First-principles data

At the r²SCAN level, Ti6FeCo [Amm2, orthorhombic] shows a mean Ti Bader volume of 13.9 Å3, a mean Fe Bader volume of 20.7 Å3 and a mean Co Bader volume of 20.3 Å3. At the r²SCAN level, YMgGa3 [I-4m2, tetragonal] shows a mean Y Bader volume of 17.8 Å3, a mean Mg Bader volume of 6.2 Å3 and a mean Ga Bader volume of 24.9 Å3. At the r2SCAN+rVV10 level, C18H22Cl4N10O3Re2 [C2/m, monoclinic] shows a mean Re Bader volume of 11.6 Å3, a mean C Bader volume of 10.8 Å3, a mean O Bader volume of 16.0 Å3, a mean N Bader volume of 13.0 Å3, a mean H Bader volume of 5.9 Å3 and a mean Cl Bader volume of 31.1 Å3. At the r²SCAN level, cubic Sr2MgMoO6 shows a mean Sr Bader volume of 16.0 Å3, a mean Mg Bader volume of 4.3 Å3, a mean Mo Bader volume of 8.1 Å3 and a mean O Bader volume of 13.1 Å3. At the r²SCAN level, NaAg(BF4)2 [R-3, rhombohedral] shows a mean Na Bader volume of 8.5 Å3, a mean Ag Bader volume of 19.6 Å3, a mean B Bader volume of 1.0 Å3 and a mean F Bader volume of 13.3 Å3. According to r²SCAN, CsMg2P3O10 [Pbcn, orthorhombic] has a mean Cs Bader volume of 40.1 Å3, a mean Mg Bader volume of 4.9 Å3, a mean P Bader volume of 2.9 Å3 and a mean O Bader volume of 17.8 Å3. At the r2SCAN+U level, Ca3Fe2Hf2SiO12 [I4_1/acd, tetragonal] shows a mean Ca Bader volume of 11.6 Å3, a mean Fe Bader volume of 9.6 Å3, a mean Hf Bader volume of 9.8 Å3, a mean Si Bader volume of 2.9 Å3 and a mean O Bader volume of 14.4 Å3. At the r²SCAN level, Mg2Ir3PtSi4 [P-4m2] shows a mean Mg Bader volume of 6.2 Å3, a mean Pt Bader volume of 21.8 Å3, a mean Ir Bader volume of 27.1 Å3 and a mean Si Bader volume of 10.6 Å3. At the r²SCAN level, Ta4Zn5 [I4/mmm, tetragonal] shows a mean Ta Bader volume of 16.8 Å3 and a mean Zn Bader volume of 15.3 Å3. At the r²SCAN level, Li2CuAs [P6_3/mmc, hexagonal] shows a mean Li Bader volume of 3.6 Å3, a mean Cu Bader volume of 19.1 Å3 and a mean As Bader volume of 32.9 Å3. According to r2SCAN+rVV10, MnGeON [P4/nmm, tetragonal] has a mean Mn Bader volume of 10.0 Å3, a mean Ge Bader volume of 17.3 Å3, a mean O Bader volume of 13.0 Å3 and a mean N Bader volume of 14.3 Å3. At the r²SCAN level, Na3Ca2TaO6 [Fddd] shows a mean Na Bader volume of 8.3 Å3, a mean Ca Bader volume of 11.4 Å3, a mean Ta Bader volume of 9.2 Å3 and a mean O Bader volume of 15.9 Å3. According to r²SCAN, Ge2N3H [Cmc2_1, orthorhombic] has a mean Ge Bader volume of 8.6 Å3, a mean N Bader volume of 16.2 Å3 and a mean H Bader volume of 3.7 Å3. According to r²SCAN, Ba2Ir2Ga2B [C2/m, monoclinic] has a mean Ba Bader volume of 27.8 Å3, a mean Ir Bader volume of 27.8 Å3, a mean Ga Bader volume of 22.5 Å3 and a mean B Bader volume of 11.1 Å3. At the r²SCAN level, ordered BaMg1.5Zn0.5 [R-3m, rhombohedral] shows a mean Ba Bader volume of 32.6 Å3, a mean Mg Bader volume of 28.3 Å3 and a mean Zn Bader volume of 39.9 Å3. According to r2SCAN+rVV10, C15H17NO4 [P21] has a mean C Bader volume of 8.7 Å3, a mean H Bader volume of 6.3 Å3, a mean O Bader volume of 16.4 Å3 and a mean N Bader volume of 10.3 Å3. At the r2SCAN+rVV10 level, C4H6N4 [C2/c, monoclinic] shows a mean C Bader volume of 9.0 Å3, a mean H Bader volume of 3.9 Å3 and a mean N Bader volume of 14.5 Å3. At the r²SCAN level, FeNi4Rh4 [I4/mmm, tetragonal] shows a mean Fe Bader volume of 9.9 Å3, a mean Ni Bader volume of 10.8 Å3 and a mean Rh Bader volume of 14.6 Å3. According to r²SCAN, Mg2NF [R-3m] has a mean Mg Bader volume of 5.1 Å3, a mean N Bader volume of 18.4 Å3 and a mean F Bader volume of 15.4 Å3. According to r²SCAN, Pd3PtSi2 [Pmc2_1, orthorhombic] has a mean Pd Bader volume of 15.7 Å3, a mean Pt Bader volume of 18.6 Å3 and a mean Si Bader volume of 10.0 Å3. According to r2SCAN+rVV10, Cs6I5 [C2/m] has a mean Cs Bader volume of 47.5 Å3 and a mean I Bader volume of 65.3 Å3. At the r2SCAN+rVV10 level, C14H8N2O9Ru3 [P-1] shows a mean N Bader volume of 10.5 Å3, a mean H Bader volume of 6.7 Å3, a mean Ru Bader volume of 14.9 Å3, a mean C Bader volume of 10.1 Å3 and a mean O Bader volume of 19.7 Å3. According to r²SCAN, CrRh3As4 [Pm] has a mean Cr Bader volume of 10.5 Å3, a mean Rh Bader volume of 15.7 Å3 and a mean As Bader volume of 16.9 Å3. At the r²SCAN level, YbMnSb2 [P4/nmm, tetragonal] shows a mean Yb Bader volume of 17.5 Å3, a mean Mn Bader volume of 15.6 Å3 and a mean Sb Bader volume of 33.0 Å3. According to r2SCAN+rVV10, Ag4GaTe5 [I4/m, tetragonal] has a mean Ag Bader volume of 19.5 Å3, a mean Ga Bader volume of 15.5 Å3 and a mean Te Bader volume of 29.9 Å3. At the r²SCAN level, NbPt6Zn [P4/mmm, tetragonal] shows a mean Nb Bader volume of 11.3 Å3, a mean Pt Bader volume of 16.7 Å3 and a mean Zn Bader volume of 10.2 Å3. At the r²SCAN level, HfTi4Se8 [R-3m, rhombohedral] shows a mean Hf Bader volume of 13.3 Å3, a mean Ti Bader volume of 10.2 Å3 and a mean Se Bader volume of 28.6 Å3. At the r²SCAN level, CrCoB3 [Cmcm, orthorhombic] shows a mean Cr Bader volume of 8.0 Å3, a mean Co Bader volume of 9.0 Å3 and a mean B Bader volume of 7.1 Å3. At the r2SCAN+U level, BaLaMnSnO6 [Cm, monoclinic] shows a mean Ba Bader volume of 20.7 Å3, a mean La Bader volume of 18.6 Å3, a mean Mn Bader volume of 7.9 Å3, a mean Sn Bader volume of 9.6 Å3 and a mean O Bader volume of 12.7 Å3. At the r2SCAN+rVV10 level, CaSnP [P4/nmm, tetragonal] shows a mean Ca Bader volume of 14.2 Å3, a mean Sn Bader volume of 27.9 Å3 and a mean P Bader volume of 33.9 Å3. According to r2SCAN+rVV10, YAlSe3 [Pm, monoclinic] has a mean Y Bader volume of 15.2 Å3, a mean Al Bader volume of 6.3 Å3 and a mean Se Bader volume of 38.9 Å3. According to r²SCAN, V4Al41 [F-43m] has a mean V Bader volume of 15.2 Å3 and a mean Al Bader volume of 16.5 Å3.